Calculations on the point defect Nb$_{\mathrm{Hf}}$ in monoclinic hafnium oxide in P2$_{1}$/c (charge -1, spin 1, about C1 symmetry, nucleus: Nb with 7 O at 2.11 to 2.28 Å, part of the defect and with the most spin) with DD-PBE0 on HSE06 geometries (remark: not checked against measurements) yield an eQV_zz/h of the ⁹³Nb nucleus of 44.4 MHz.

With PBEsol on HSE06 geometries, we obtain for the point defect Nb$_{\mathrm{Si}}$ in Si (silicon) (charge 0, spin 1/2, about D2d symmetry, nucleus: Nb with 4 Si at 2.51 to 2.52 Å, part of the defect and with the most spin) (remark: not checked against measurements) an eQV_zz/h of the ⁹³Nb nucleus of -34.4 MHz.

Calculations on the point defect Nb$_{\mathrm{Si}}$ in α-quartz silica (charge 0, spin 1/2, about C2 symmetry, nucleus: Nb with 4 O at 1.89 to 1.90 Å, part of the defect and with the most spin) with DD-PBE0 on HSE06 geometries (remark: not checked against measurements) yield an eQV_zz/h of the ⁹³Nb nucleus of -45.0 MHz.